Simulation summary

Ti on Hf's site next to interstitial F in monoclinic HfO2 (P21/c) (charge -2, spin 1/2, about C1 symmetry, nucleus: Hf with 7 O at 2.06 to 2.24 Å, 3.37 Å from the atom with the most spin) was studied in r2SCAN on HSE06 geometries (remark: hardly checked against measurements for such a metal; the isotropic part lacks core polarization), where its A_iso(¹⁷⁷Hf) equals 7.76 MHz and its axial part (A∥ − A_iso)/2 of the ¹⁷⁷Hf hyperfine tensor equals -0.23 MHz.